Relaxed structures from a DFT study of Ar on Ta's site at the 1/2⟨111⟩ edge dislocation in Ta (Im-3m)

They can include metastable forms and reference structures, such as a clean host or a free molecule. Learned potentials proposed many of the starting structures, and made any amorphous part.

The defect in the dipole's cell (ArTa413), relaxed in PBEsol with the first 228 atoms held:
414
Lattice="32.7401 0 0 0.522 27.8847 -2.6796 0 0 8.0389" pbc="T T T"
Ta 11.855 17.828 -1.352
Ta 6.124 22.392 -1.351
Ta 9.01 22.459 -1.354
Ta 11.891 22.471 -1.352
Ta 3.021 26.77 -1.357
Ta 6.016 26.922 -1.368
Ta 8.977 27.024 -1.365
Ta 6.289 17.736 -1.341
Ta 9.064 17.816 -1.35
Ta 11.919 27.045 -1.347
Ta 14.866 26.98 -1.337
Ta 6.184 5.792 -0.051
Ta 9.29 5.956 -0.074
Ta 5.526 10.532 -0.064
Ta 8.22 10.731 -0.057
Ta 0.45 1.016 0.001
Ta 3.452 1.175 -0.011
Ta 6.456 1.334 -0.024
Ta 15.372 1.312 -0.002
Ta 9.433 1.44 -0.022
Ta 12.394 1.43 0
Ta 24.4 5.441 -0.013
Ta 27.278 5.415 -0.011
Ta 30.16 5.448 -0.01
Ta 0.31 5.53 -0.017
Ta 21.514 5.519 -0.007
Ta 3.221 5.647 -0.031
Ta 18.609 5.633 0.006
Ta 15.654 5.775 0.022
Ta 32.836 10.195 -0.029
Ta 2.827 10.346 -0.049
Ta 18.999 10.337 0.022
Ta 16.301 10.52 0.037
Ta 13.612 10.721 0.035
Ta 10.917 10.816 -0.008
Ta 5.425 15.317 -0.012
Ta 8.166 15.443 -0.017
Ta 13.68 15.44 -0.005
Ta 10.923 15.487 -0.01
Ta 5.278 20.05 0.007
Ta 8.097 20.133 -0.005
Ta 13.757 20.134 -0.019
Ta 10.927 20.164 -0.012
Ta 5.075 24.625 -0.025
Ta 8.014 24.724 -0.022
Ta 13.852 24.733 -0.004
Ta 10.933 24.766 -0.014
Ta 12.561 5.95 0.053
Ta 7.46 8.271 1.176
Ta 10.058 8.4 1.231
Ta 29.222 3.143 1.336
Ta 32.152 3.226 1.341
Ta 20.44 3.291 1.316
Ta 2.375 3.358 1.334
Ta 17.459 3.445 1.331
Ta 5.379 3.523 1.317
Ta 14.437 3.62 1.349
Ta 8.407 3.675 1.308
Ta 11.422 3.705 1.332
Ta 26.337 7.727 1.329
Ta 29.168 7.74 1.324
Ta 23.509 7.775 1.338
Ta 31.992 7.807 1.313
Ta 2.052 7.918 1.29
Ta 4.8 8.064 1.252
Ta 1.853 12.686 1.319
Ta 4.556 12.866 1.307
Ta 7.261 13.045 1.297
Ta 10 13.134 1.318
Ta 7.211 17.77 1.335
Ta 9.994 17.827 1.328
Ta 12.784 17.816 1.326
Ta 4.193 22.325 1.336
Ta 7.087 22.419 1.327
Ta 9.971 22.469 1.326
Ta 12.85 22.462 1.329
Ta 4.022 26.824 1.318
Ta 15.854 26.941 1.343
Ta 7.006 26.964 1.311
Ta 9.959 27.041 1.319
Ta 12.899 27.032 1.338
Ta 20.7 7.869 1.353
Ta 17.931 8 1.388
Ta 15.235 8.176 1.435
Ta 15.479 12.982 1.357
Ta 12.756 13.113 1.352
Ta 4.455 17.65 1.35
Ta 12.629 8.385 1.503
Ta 4.202 5.692 2.644
Ta 7.202 5.856 2.614
Ta 10.363 5.958 2.646
Ta 1.011 10.242 2.645
Ta 3.728 10.404 2.624
Ta 6.424 10.602 2.617
Ta 9.121 10.777 2.63
Ta 1.449 1.067 2.677
Ta 4.454 1.229 2.664
Ta 16.371 1.258 2.674
Ta 7.45 1.376 2.654
Ta 13.385 1.398 2.68
Ta 10.42 1.453 2.664
Ta 25.359 5.426 2.667
Ta 28.238 5.42 2.67
Ta 22.477 5.488 2.669
Ta 31.122 5.47 2.668
Ta 1.277 5.566 2.659
Ta 19.581 5.592 2.681
Ta 16.645 5.724 2.694
Ta 13.601 5.907 2.734
Ta 30.996 10.12 2.661
Ta 17.199 10.456 2.713
Ta 14.51 10.66 2.716
Ta 11.815 10.803 2.696
Ta 3.613 15.205 2.676
Ta 6.336 15.366 2.664
Ta 14.595 15.405 2.675
Ta 9.084 15.467 2.664
Ta 11.843 15.481 2.672
Ta 6.216 20.083 2.682
Ta 9.04 20.15 2.671
Ta 11.871 20.161 2.666
Ta 6.058 24.664 2.655
Ta 8.988 24.746 2.66
Ta 14.828 24.707 2.678
Ta 11.906 24.763 2.67
Ta 8.321 8.349 3.827
Ta 5.696 8.124 3.917
Ta 21.424 3.248 3.995
Ta 30.196 3.165 4.017
Ta 0.395 3.265 4.02
Ta 3.371 3.411 4.008
Ta 18.457 3.39 4.005
Ta 6.389 3.582 3.99
Ta 15.448 3.561 4.022
Ta 9.412 3.696 3.997
Ta 12.428 3.689 4.02
Ta 27.281 7.724 4.008
Ta 0.189 7.84 3.988
Ta 21.633 7.833 4.026
Ta 24.45 7.754 4.015
Ta 30.111 7.757 4.001
Ta 2.975 7.963 3.957
Ta 10.906 8.393 4.021
Ta 2.755 12.745 3.994
Ta 5.456 12.93 3.983
Ta 16.379 12.921 4.033
Ta 8.17 13.087 3.979
Ta 10.92 13.139 4.009
Ta 13.668 13.081 4.038
Ta 5.37 17.695 4.024
Ta 8.136 17.797 4.011
Ta 10.925 17.831 4.008
Ta 13.711 17.797 4.004
Ta 5.159 22.36 4.012
Ta 8.049 22.442 4.005
Ta 13.809 22.446 4.009
Ta 10.931 22.473 4.006
Ta 2.019 26.716 4.007
Ta 5.021 26.875 3.994
Ta 7.993 26.998 3.992
Ta 10.939 27.048 4.005
Ta 13.882 27.01 4.021
Ta 18.849 7.953 4.055
Ta 16.126 8.109 4.093
Ta 13.497 8.335 4.184
Ta 17.372 1.202 5.349
Ta 5.456 1.284 5.339
Ta 8.444 1.413 5.335
Ta 26.318 5.417 5.347
Ta 29.198 5.43 5.35
Ta 23.439 5.462 5.347
Ta 32.085 5.498 5.346
Ta 2.246 5.605 5.333
Ta 5.189 5.74 5.317
Ta 8.249 5.922 5.276
Ta 31.918 10.155 5.336
Ta 1.921 10.292 5.318
Ta 4.627 10.466 5.299
Ta 7.32 10.672 5.3
Ta 10.018 10.806 5.327
Ta 7.25 15.409 5.342
Ta 10.004 15.482 5.346
Ta 12.814 20.15 5.343
Ta 9.983 20.16 5.349
Ta 4.088 24.581 5.337
Ta 7.038 24.697 5.336
Ta 9.961 24.76 5.342
Ta 2.45 1.121 5.352
Ta 11.407 1.449 5.353
Ta 14.378 1.357 5.36
Ta 20.549 5.554 5.356
Ta 17.63 5.677 5.368
Ta 14.644 5.837 5.394
Ta 11.507 5.959 5.377
Ta 18.097 10.394 5.388
Ta 15.404 10.589 5.397
Ta 12.712 10.77 5.39
Ta 4.518 15.263 5.351
Ta 12.762 15.465 5.354
Ta 4.345 20.013 5.374
Ta 7.156 20.11 5.358
Ta 12.879 24.753 5.352
Ta 9.189 8.391 6.52
Ta 3.892 8.011 6.624
Ta 6.586 8.191 6.572
Ta 28.249 3.129 6.692
Ta 31.172 3.193 6.699
Ta 1.382 3.31 6.697
Ta 19.451 3.338 6.679
Ta 4.373 3.466 6.682
Ta 16.456 3.501 6.696
Ta 7.401 3.637 6.664
Ta 10.419 3.708 6.684
Ta 13.432 3.663 6.708
Ta 25.393 7.737 6.691
Ta 28.225 7.728 6.686
Ta 22.569 7.802 6.701
Ta 31.052 7.78 6.677
Ta 1.123 7.877 6.66
Ta 19.771 7.909 6.722
Ta 3.656 12.804 6.67
Ta 6.357 12.991 6.659
Ta 14.575 13.037 6.719
Ta 9.083 13.117 6.666
Ta 11.839 13.132 6.7
Ta 17.023 8.051 6.76
Ta 14.357 8.252 6.83
Ta 11.758 8.401 6.805
Ta 25.493 17.101 -1.375
Ta 22.81 17.292 -1.392
Ta 20.118 17.49 -1.376
Ta 17.397 17.648 -1.369
Ta 14.637 17.769 -1.357
Ta 23.534 22.062 -1.377
Ta 20.568 22.208 -1.356
Ta 17.66 22.325 -1.353
Ta 26.806 26.434 -1.357
Ta 23.828 26.537 -1.366
Ta 20.833 26.685 -1.351
Ta 28.187 17.055 -1.317
Ta 30.888 17.222 -1.318
Ta 0.835 17.424 -1.313
Ta 3.544 17.599 -1.327
Ta 26.668 21.908 -1.335
Ta 29.987 21.961 -1.322
Ta 33.031 22.15 -1.342
Ta 3.226 22.285 -1.343
Ta 14.77 22.422 -1.349
Ta 29.769 26.473 -1.349
Ta 32.759 26.61 -1.349
Ta 17.836 26.846 -1.34
Ta 24.748 19.531 -0.19
Ta 27.364 19.412 -0.088
Ta 27.274 0.836 -0.01
Ta 24.333 0.875 -0.023
Ta 30.216 0.89 0.002
Ta 21.366 0.994 -0.023
Ta 18.369 1.151 -0.012
Ta 24.495 10.087 -0.006
Ta 27.284 10.052 -0.01
Ta 30.072 10.091 -0.015
Ta 21.729 10.191 0.003
Ta 27.287 14.731 0.001
Ta 24.547 14.796 -0.029
Ta 30.034 14.802 0.021
Ta 21.825 14.959 -0.032
Ta 32.748 14.967 0.009
Ta 2.71 15.147 -0.001
Ta 19.13 15.147 -0.019
Ta 16.42 15.313 -0.008
Ta 22.115 19.766 -0.049
Ta 32.513 19.768 0.048
Ta 2.494 19.925 0.029
Ta 19.377 19.93 -0.037
Ta 16.58 20.048 -0.025
Ta 25.767 24.195 -0.002
Ta 28.82 24.189 -0.02
Ta 22.731 24.345 -0.011
Ta 31.843 24.321 -0.015
Ta 2.104 24.484 -0.017
Ta 19.738 24.503 -0.003
Ta 16.782 24.635 0.003
Ta 29.896 19.543 0.143
Ta 24.43 22.101 1.241
Ta 26.306 3.123 1.327
Ta 23.385 3.179 1.318
Ta 26.36 12.398 1.331
Ta 29.125 12.416 1.339
Ta 23.607 12.478 1.324
Ta 31.871 12.529 1.331
Ta 20.882 12.623 1.334
Ta 18.178 12.799 1.347
Ta 26.357 17.075 1.337
Ta 23.685 17.196 1.269
Ta 21.016 17.437 1.306
Ta 18.305 17.595 1.306
Ta 15.557 17.735 1.32
Ta 28.099 21.927 1.278
Ta 31.073 22.045 1.347
Ta 1.277 22.196 1.342
Ta 21.53 22.154 1.322
Ta 18.629 22.292 1.326
Ta 15.729 22.393 1.329
Ta 27.788 26.424 1.339
Ta 24.828 26.489 1.318
Ta 30.762 26.515 1.337
Ta 21.826 26.642 1.327
Ta 1.021 26.665 1.331
Ta 18.828 26.797 1.337
Ta 29.05 17.12 1.376
Ta 31.767 17.302 1.373
Ta 1.729 17.491 1.366
Ar 25.568 20.131 2.299
Ta 23.036 19.65 2.606
Ta 20.297 19.872 2.634
Ta 28.252 0.841 2.676
Ta 22.359 0.95 2.654
Ta 25.315 0.851 2.662
Ta 31.203 0.925 2.684
Ta 19.369 1.097 2.662
Ta 25.421 10.067 2.672
Ta 28.212 10.058 2.67
Ta 22.647 10.151 2.679
Ta 19.904 10.285 2.695
Ta 28.205 14.735 2.677
Ta 25.452 14.767 2.658
Ta 22.733 14.902 2.654
Ta 30.94 14.854 2.697
Ta 0.906 15.029 2.682
Ta 20.033 15.088 2.656
Ta 17.325 15.26 2.669
Ta 0.631 19.829 2.723
Ta 3.404 19.972 2.702
Ta 17.519 20.011 2.651
Ta 14.703 20.109 2.66
Ta 26.8 24.153 2.663
Ta 29.812 24.211 2.676
Ta 23.75 24.292 2.675
Ta 20.734 24.448 2.676
Ta 32.836 24.371 2.669
Ta 3.099 24.533 2.661
Ta 17.767 24.592 2.685
Ta 27.999 19.424 2.774
Ta 30.661 19.644 2.779
Ta 27.278 3.121 4.008
Ta 24.361 3.152 4
Ta 24.526 12.446 4.004
Ta 27.286 12.389 4.013
Ta 30.045 12.445 4.014
Ta 21.789 12.573 4.007
Ta 32.783 12.577 4.006
Ta 19.08 12.741 4.022
Ta 27.313 17.019 4.039
Ta 24.626 17.202 3.96
Ta 29.988 17.176 4.033
Ta 21.93 17.368 3.97
Ta 32.675 17.359 4.047
Ta 2.637 17.548 4.036
Ta 19.217 17.547 3.983
Ta 16.479 17.693 3.995
Ta 28.891 21.903 4.021
Ta 22.554 22.084 3.982
Ta 32.035 22.099 4.032
Ta 2.254 22.24 4.021
Ta 19.595 22.245 4.005
Ta 16.693 22.36 4.008
Ta 28.772 26.443 4.018
Ta 25.822 26.456 3.992
Ta 22.831 26.582 3.999
Ta 31.747 26.551 4.016
Ta 19.828 26.741 4.014
Ta 16.841 26.896 4.022
Ta 25.664 22.003 4.08
Ta 26.294 0.842 5.344
Ta 23.348 0.908 5.333
Ta 20.37 1.041 5.339
Ta 26.351 10.054 5.35
Ta 29.144 10.07 5.348
Ta 23.634 14.854 5.324
Ta 20.93 15.028 5.33
Ta 18.228 15.205 5.343
Ta 26.418 19.44 5.267
Ta 23.833 19.63 5.271
Ta 21.188 19.826 5.295
Ta 18.443 19.972 5.328
Ta 15.638 20.08 5.337
Ta 27.774 24.151 5.342
Ta 1.106 24.425 5.346
Ta 21.74 24.387 5.345
Ta 29.233 0.864 5.359
Ta 32.194 0.968 5.363
Ta 23.568 10.118 5.356
Ta 20.814 10.235 5.368
Ta 26.361 14.733 5.35
Ta 29.128 14.764 5.375
Ta 31.849 14.904 5.372
Ta 1.809 15.087 5.36
Ta 15.508 15.361 5.353
Ta 31.61 19.696 5.421
Ta 1.568 19.878 5.391
Ta 24.769 24.24 5.362
Ta 30.812 24.246 5.354
Ta 18.748 24.547 5.359
Ta 15.801 24.673 5.36
Ta 29.004 19.482 5.46
Ta 25.333 3.134 6.684
Ta 22.407 3.212 6.677
Ta 25.443 12.413 6.686
Ta 28.207 12.396 6.697
Ta 22.698 12.523 6.683
Ta 30.957 12.483 6.692
Ta 0.949 12.629 6.683
Ta 19.982 12.684 6.699
Ta 17.279 12.859 6.708

The defect in the dipole's cell (ArTa413), relaxed in PBEsol with the first 229 atoms held:
414
Lattice="32.7401 0 0 0.522 27.8847 -2.6796 0 0 8.0389" pbc="T T T"
Ta 11.855 17.828 -1.352
Ta 14.636 17.769 -1.359
Ta 6.124 22.392 -1.351
Ta 14.77 22.425 -1.352
Ta 9.01 22.459 -1.354
Ta 11.891 22.471 -1.352
Ta 6.016 26.922 -1.368
Ta 8.977 27.024 -1.365
Ta 6.289 17.736 -1.341
Ta 9.064 17.816 -1.35
Ta 17.841 26.846 -1.341
Ta 11.919 27.045 -1.347
Ta 14.866 26.98 -1.337
Ta 6.184 5.792 -0.051
Ta 9.29 5.956 -0.074
Ta 5.526 10.532 -0.064
Ta 8.22 10.731 -0.057
Ta 18.372 1.148 -0.014
Ta 3.452 1.175 -0.011
Ta 6.456 1.334 -0.024
Ta 15.372 1.312 -0.002
Ta 9.433 1.44 -0.022
Ta 12.394 1.43 0
Ta 24.4 5.441 -0.013
Ta 27.278 5.415 -0.011
Ta 30.16 5.448 -0.01
Ta 0.31 5.53 -0.017
Ta 21.514 5.519 -0.007
Ta 3.221 5.647 -0.031
Ta 18.609 5.633 0.006
Ta 15.654 5.775 0.022
Ta 2.827 10.346 -0.049
Ta 18.999 10.337 0.022
Ta 16.301 10.52 0.037
Ta 13.612 10.721 0.035
Ta 10.917 10.816 -0.008
Ta 5.425 15.317 -0.012
Ta 16.416 15.313 -0.011
Ta 8.166 15.443 -0.017
Ta 13.68 15.44 -0.005
Ta 10.923 15.487 -0.01
Ta 8.097 20.133 -0.005
Ta 13.757 20.134 -0.019
Ta 10.927 20.164 -0.012
Ta 5.075 24.625 -0.025
Ta 16.786 24.638 0.001
Ta 8.014 24.724 -0.022
Ta 13.852 24.733 -0.004
Ta 10.933 24.766 -0.014
Ta 12.561 5.95 0.053
Ta 7.46 8.271 1.176
Ta 10.058 8.4 1.231
Ta 23.382 3.18 1.318
Ta 32.152 3.226 1.341
Ta 20.44 3.291 1.316
Ta 2.375 3.358 1.334
Ta 17.459 3.445 1.331
Ta 5.379 3.523 1.317
Ta 14.437 3.62 1.349
Ta 8.407 3.675 1.308
Ta 11.422 3.705 1.332
Ta 26.337 7.727 1.329
Ta 29.168 7.74 1.324
Ta 23.509 7.775 1.338
Ta 31.992 7.807 1.313
Ta 2.052 7.918 1.29
Ta 4.8 8.064 1.252
Ta 18.179 12.797 1.345
Ta 4.556 12.866 1.307
Ta 7.261 13.045 1.297
Ta 10 13.134 1.318
Ta 15.557 17.735 1.316
Ta 7.211 17.77 1.335
Ta 9.994 17.827 1.328
Ta 12.784 17.816 1.326
Ta 7.087 22.419 1.327
Ta 15.732 22.398 1.326
Ta 9.971 22.469 1.326
Ta 12.85 22.462 1.329
Ta 4.022 26.824 1.318
Ta 15.854 26.941 1.343
Ta 7.006 26.964 1.311
Ta 9.959 27.041 1.319
Ta 12.899 27.032 1.338
Ta 20.7 7.869 1.353
Ta 17.931 8 1.388
Ta 15.235 8.176 1.435
Ta 15.479 12.982 1.357
Ta 12.756 13.113 1.352
Ta 12.629 8.385 1.503
Ta 4.202 5.692 2.644
Ta 7.202 5.856 2.614
Ta 10.363 5.958 2.646
Ta 1.011 10.242 2.645
Ta 3.728 10.404 2.624
Ta 6.424 10.602 2.617
Ta 9.121 10.777 2.63
Ta 1.449 1.067 2.677
Ta 19.371 1.094 2.661
Ta 4.454 1.229 2.664
Ta 16.371 1.258 2.674
Ta 7.45 1.376 2.654
Ta 13.385 1.398 2.68
Ta 10.42 1.453 2.664
Ta 25.359 5.426 2.667
Ta 28.238 5.42 2.67
Ta 22.477 5.488 2.669
Ta 31.122 5.47 2.668
Ta 1.277 5.566 2.659
Ta 19.581 5.592 2.681
Ta 16.645 5.724 2.694
Ta 13.601 5.907 2.734
Ta 19.905 10.285 2.695
Ta 17.199 10.456 2.713
Ta 14.51 10.66 2.716
Ta 11.815 10.803 2.696
Ta 6.336 15.366 2.664
Ta 14.595 15.405 2.675
Ta 9.084 15.467 2.664
Ta 11.843 15.481 2.672
Ta 6.216 20.083 2.682
Ta 9.04 20.15 2.671
Ta 14.699 20.112 2.657
Ta 11.871 20.161 2.666
Ta 6.058 24.664 2.655
Ta 8.988 24.746 2.66
Ta 14.828 24.707 2.678
Ta 11.906 24.763 2.67
Ta 8.321 8.349 3.827
Ta 5.696 8.124 3.917
Ta 21.424 3.248 3.995
Ta 30.196 3.165 4.017
Ta 0.395 3.265 4.02
Ta 3.371 3.411 4.008
Ta 18.457 3.39 4.005
Ta 6.389 3.582 3.99
Ta 15.448 3.561 4.022
Ta 9.412 3.696 3.997
Ta 12.428 3.689 4.02
Ta 27.281 7.724 4.008
Ta 0.189 7.84 3.988
Ta 21.633 7.833 4.026
Ta 24.45 7.754 4.015
Ta 30.111 7.757 4.001
Ta 2.975 7.963 3.957
Ta 10.906 8.393 4.021
Ta 5.456 12.93 3.983
Ta 16.379 12.921 4.033
Ta 8.17 13.087 3.979
Ta 10.92 13.139 4.009
Ta 13.668 13.081 4.038
Ta 8.136 17.797 4.011
Ta 10.925 17.831 4.008
Ta 13.711 17.797 4.004
Ta 8.049 22.442 4.005
Ta 13.809 22.446 4.009
Ta 10.931 22.473 4.006
Ta 5.021 26.875 3.994
Ta 16.845 26.896 4.022
Ta 7.993 26.998 3.992
Ta 10.939 27.048 4.005
Ta 13.882 27.01 4.021
Ta 18.849 7.953 4.055
Ta 16.126 8.109 4.093
Ta 13.497 8.335 4.184
Ta 17.372 1.202 5.349
Ta 5.456 1.284 5.339
Ta 8.444 1.413 5.335
Ta 26.318 5.417 5.347
Ta 29.198 5.43 5.35
Ta 23.439 5.462 5.347
Ta 32.085 5.498 5.346
Ta 2.246 5.605 5.333
Ta 5.189 5.74 5.317
Ta 8.249 5.922 5.276
Ta 1.921 10.292 5.318
Ta 4.627 10.466 5.299
Ta 7.32 10.672 5.3
Ta 10.018 10.806 5.327
Ta 7.25 15.409 5.342
Ta 10.004 15.482 5.346
Ta 12.814 20.15 5.343
Ta 15.638 20.085 5.333
Ta 9.983 20.16 5.349
Ta 7.038 24.697 5.336
Ta 9.961 24.76 5.342
Ta 2.45 1.121 5.352
Ta 11.407 1.449 5.353
Ta 14.378 1.357 5.36
Ta 20.549 5.554 5.356
Ta 17.63 5.677 5.368
Ta 14.644 5.837 5.394
Ta 11.507 5.959 5.377
Ta 20.815 10.236 5.369
Ta 18.097 10.394 5.388
Ta 15.404 10.589 5.397
Ta 12.712 10.77 5.39
Ta 15.508 15.362 5.352
Ta 12.762 15.465 5.354
Ta 7.156 20.11 5.358
Ta 15.805 24.675 5.359
Ta 12.879 24.753 5.352
Ta 9.189 8.391 6.52
Ta 3.892 8.011 6.624
Ta 6.586 8.191 6.572
Ta 22.405 3.211 6.675
Ta 31.172 3.193 6.699
Ta 1.382 3.31 6.697
Ta 19.451 3.338 6.679
Ta 4.373 3.466 6.682
Ta 16.456 3.501 6.696
Ta 7.401 3.637 6.664
Ta 10.419 3.708 6.684
Ta 13.432 3.663 6.708
Ta 25.393 7.737 6.691
Ta 28.225 7.728 6.686
Ta 22.569 7.802 6.701
Ta 31.052 7.78 6.677
Ta 1.123 7.877 6.66
Ta 19.771 7.909 6.722
Ta 3.656 12.804 6.67
Ta 17.279 12.858 6.708
Ta 6.357 12.991 6.659
Ta 14.575 13.037 6.719
Ta 9.083 13.117 6.666
Ta 11.839 13.132 6.7
Ta 17.023 8.051 6.76
Ta 14.357 8.252 6.83
Ta 11.758 8.401 6.805
Ta 26.564 22.02 -1.463
Ta 25.484 17.079 -1.424
Ta 22.814 17.316 -1.39
Ta 20.118 17.489 -1.388
Ta 17.393 17.652 -1.37
Ta 23.536 22.042 -1.372
Ta 20.576 22.208 -1.363
Ta 17.658 22.327 -1.357
Ta 26.798 26.44 -1.352
Ta 23.827 26.538 -1.361
Ta 3.025 26.772 -1.358
Ta 28.158 17.072 -1.31
Ta 30.856 17.23 -1.29
Ta 0.825 17.429 -1.308
Ta 3.538 17.6 -1.326
Ta 30.052 21.971 -1.315
Ta 33.045 22.146 -1.339
Ta 3.226 22.279 -1.345
Ta 29.769 26.476 -1.339
Ta 32.761 26.609 -1.347
Ta 20.834 26.685 -1.35
Ta 24.807 19.507 -0.187
Ta 22.123 19.77 -0.079
Ta 27.271 0.837 -0.008
Ta 24.328 0.878 -0.023
Ta 30.217 0.89 0.001
Ta 0.451 1.017 0
Ta 21.365 0.991 -0.025
Ta 27.282 10.05 -0.012
Ta 24.494 10.088 -0.01
Ta 30.071 10.091 -0.014
Ta 21.729 10.192 0.004
Ta 32.837 10.197 -0.028
Ta 27.287 14.729 -0.011
Ta 24.541 14.795 -0.038
Ta 30.033 14.792 0.014
Ta 21.832 14.972 -0.039
Ta 32.744 14.97 0.014
Ta 2.707 15.149 -0.002
Ta 19.129 15.148 -0.022
Ta 2.469 19.925 0.026
Ta 19.381 19.93 -0.049
Ta 5.272 20.048 0.006
Ta 16.581 20.051 -0.029
Ar 27.302 20.066 -0.032
Ta 25.778 24.194 -0.008
Ta 28.804 24.186 -0.015
Ta 22.748 24.33 -0.013
Ta 31.837 24.315 -0.008
Ta 2.105 24.482 -0.02
Ta 19.748 24.496 -0.001
Ta 32.466 19.764 0.059
Ta 29.785 19.501 0.169
Ta 26.304 3.124 1.325
Ta 29.221 3.143 1.334
Ta 26.363 12.398 1.322
Ta 29.127 12.411 1.336
Ta 23.608 12.479 1.316
Ta 31.874 12.525 1.332
Ta 20.883 12.629 1.33
Ta 1.854 12.689 1.318
Ta 26.421 17.078 1.285
Ta 23.726 17.234 1.268
Ta 21.019 17.432 1.287
Ta 18.308 17.601 1.303
Ta 4.453 17.652 1.346
Ta 24.532 21.976 1.292
Ta 1.271 22.198 1.342
Ta 21.542 22.155 1.318
Ta 4.195 22.32 1.333
Ta 18.626 22.287 1.322
Ta 27.795 26.438 1.327
Ta 24.823 26.488 1.316
Ta 30.765 26.523 1.339
Ta 21.833 26.629 1.326
Ta 1.021 26.663 1.329
Ta 18.835 26.793 1.336
Ta 29.097 17.075 1.4
Ta 31.768 17.312 1.368
Ta 1.727 17.487 1.366
Ta 27.995 22.014 1.441
Ta 31.04 22.032 1.35
Ta 25.451 14.759 2.64
Ta 22.729 14.909 2.633
Ta 25.525 19.45 2.556
Ta 22.973 19.712 2.575
Ta 20.278 19.882 2.629
Ta 17.507 20.012 2.647
Ta 28.252 0.849 2.675
Ta 22.357 0.944 2.654
Ta 25.311 0.855 2.66
Ta 31.205 0.926 2.682
Ta 25.42 10.068 2.668
Ta 28.213 10.055 2.668
Ta 30.997 10.12 2.662
Ta 22.646 10.15 2.678
Ta 28.197 14.731 2.682
Ta 30.946 14.845 2.705
Ta 0.907 15.03 2.686
Ta 20.029 15.089 2.651
Ta 3.61 15.208 2.672
Ta 17.323 15.26 2.666
Ta 0.64 19.828 2.718
Ta 3.404 19.969 2.696
Ta 26.806 24.19 2.673
Ta 29.816 24.21 2.675
Ta 23.762 24.265 2.659
Ta 20.74 24.442 2.674
Ta 32.842 24.372 2.667
Ta 3.103 24.532 2.658
Ta 17.766 24.594 2.68
Ta 28.094 19.455 2.804
Ta 30.692 19.631 2.777
Ta 25.641 21.94 3.937
Ta 27.275 3.121 4.01
Ta 24.358 3.154 4.001
Ta 24.523 12.441 3.995
Ta 27.283 12.388 4.007
Ta 30.045 12.44 4.019
Ta 21.789 12.577 4.006
Ta 32.781 12.579 4.007
Ta 2.755 12.746 3.994
Ta 19.079 12.74 4.02
Ta 27.289 17.043 4.008
Ta 24.597 17.153 3.952
Ta 21.91 17.368 3.968
Ta 32.674 17.364 4.05
Ta 2.632 17.545 4.038
Ta 19.213 17.546 3.978
Ta 5.368 17.695 4.021
Ta 16.477 17.695 3.994
Ta 22.538 22.114 3.993
Ta 32.047 22.104 4.025
Ta 2.256 22.24 4.016
Ta 19.595 22.248 4
Ta 5.16 22.358 4.009
Ta 16.693 22.365 4.006
Ta 28.782 26.449 4.018
Ta 25.812 26.456 3.996
Ta 22.838 26.573 4
Ta 31.757 26.557 4.016
Ta 2.022 26.717 4.005
Ta 19.836 26.737 4.012
Ta 29.984 17.148 4.064
Ta 28.931 21.933 4.082
Ta 26.495 19.459 5.203
Ta 23.897 19.639 5.244
Ta 26.292 0.839 5.344
Ta 23.345 0.906 5.335
Ta 20.369 1.041 5.338
Ta 26.352 10.054 5.347
Ta 29.145 10.07 5.347
Ta 31.92 10.155 5.337
Ta 26.375 14.732 5.333
Ta 23.629 14.847 5.311
Ta 20.929 15.031 5.328
Ta 18.229 15.205 5.342
Ta 21.209 19.834 5.3
Ta 18.447 19.973 5.32
Ta 24.765 24.222 5.341
Ta 27.776 24.188 5.344
Ta 1.111 24.428 5.343
Ta 4.092 24.581 5.336
Ta 29.234 0.867 5.358
Ta 32.196 0.969 5.362
Ta 23.569 10.117 5.353
Ta 29.123 14.756 5.375
Ta 31.846 14.906 5.382
Ta 1.808 15.09 5.362
Ta 4.517 15.263 5.35
Ta 31.617 19.705 5.445
Ta 1.572 19.877 5.387
Ta 4.345 20.009 5.369
Ta 30.823 24.254 5.358
Ta 21.745 24.387 5.351
Ta 18.753 24.547 5.359
Ta 29.067 19.442 5.456
Ta 25.331 3.134 6.682
Ta 28.247 3.127 6.692
Ta 25.44 12.411 6.678
Ta 28.204 12.397 6.692
Ta 22.695 12.524 6.681
Ta 30.96 12.479 6.698
Ta 0.949 12.632 6.684
Ta 19.979 12.684 6.695
